Simulation summary

orthorhombic Mn-Pt-Ga compound Mn2PtGa (Pmmm, #47), uniaxial strain ∥ [010]: +2% by LDA (VWN) => magnetic moment per atom 0.0 μB/atom
MnFe2Al (R-3m), -2% biaxial strain in the (11-20) plane by DFT (LDA) (remark: doubtful: the gap is so narrow that the bands may be crossed or inverted) => calculated energy gap 0.0 eV